Formula  System  Method  Remark  Quadrupole coupling C_Q of ¹¹⁵In [MHz]  Field-gradient asymmetry η
amorphous InGaZnO4  In atom (bonded to 6 O; 3.17 Å from the defect) at an O vacancy (charge +2; the missing O was bonded to 1 In and 3 Zn; nearest metals Zn at 2.0 Å, Zn at 2.1 Å, In at 2.3 Å, Zn at 2.6 Å and In at 3.2 Å)  DFT-r2SCAN  such values missed their lab check, which had only other elements; a learned potential made the glass  -132  0.54